DFT results

crystal	case	functional	remark	core-electron binding energy shift ΔCEBE of O 1s from the O mean in the defect-free film [eV]
amorphous ternary oxide containing gallium and zinc in a mole ratio of 5 to 1	O atom (neighbours Ga at 1.89 Å (which has 4 O), Ga at 1.93 Å (4 O), Ga at 1.94 Å (4 O); 2.22 Å from the defect) at an O vacancy (charge +2; the missing O was bonded to 3 Ga; nearest metals Ga at 2.2 Å, Ga at 2.3 Å, Ga at 2.4 Å, Ga at 2.9 Å and Ga at 3.3 Å)	r²SCAN ΔSCF	not checked against measurements; a learned potential made the glass; without the cell's charged background, about 0.2 eV higher per unit of positive charge	1.06
amorphous oxide with a metal composition of In:Ga:Zn = 2:1:3	O atom (neighbours Ga at 1.86 Å (which has 4 O), Zn at 1.98 Å (4 O), Zn at 2.06 Å (4 O), In at 2.25 Å (6 O)), no defects, quench #6	LAK ΔSCF on r²SCAN geometries	not checked against measurements; a learned potential made the glass	0.57
amorphous ternary oxide containing indium and zinc in a mole ratio of 1 to 1	O atom (neighbours Zn at 2.04 Å (which has 4 O), Zn at 2.05 Å (4 O), Zn at 2.07 Å (4 O), In at 2.07 Å (4 O); 2.31 Å from the defect) at an O vacancy (charge +2; the missing O was bonded to 2 In and 2 Zn; nearest metals In at 2.1 Å, In at 2.2 Å, Zn at 2.4 Å, Zn at 2.7 Å and Zn at 3.3 Å)	HSE06 ΔSCF on r²SCAN geometries	not checked against measurements; a learned potential made the glass; without the cell's charged background, about 0.2 eV higher per unit of positive charge	0.49
amorphous ternary oxide containing indium and zinc in a mole ratio of 1 to 5	O atom (neighbours Zn at 1.99 Å (which has 4 O), Zn at 2.02 Å (4 O), Zn at 2.02 Å (4 O), In at 2.21 Å (5 O); 2.44 Å from the defect) at an O vacancy (charge +2; the missing O was bonded to 2 In and 2 Zn; nearest metals Zn at 2.0 Å, In at 2.4 Å, Zn at 2.6 Å, In at 2.9 Å and Zn at 3.3 Å)	r²SCAN ΔSCF	not checked against measurements; a learned potential made the glass; without the cell's charged background, about 0.2 eV higher per unit of positive charge	0.19